DFT results

orthorhombic K₈Bi₂Po (space group #71) by r2SCAN+rVV10 -> field gradient Vzz (Bi) -12.8 ×10²¹ V/m², field gradient's asymmetry (Bi) 0.19, quadrupole coupling size (Bi) 130 MHz, highest NQR line (Bi) 21.6 MHz, field gradient Vzz (Po) 19.9 ×10²¹ V/m², field gradient's asymmetry (Po) 0.27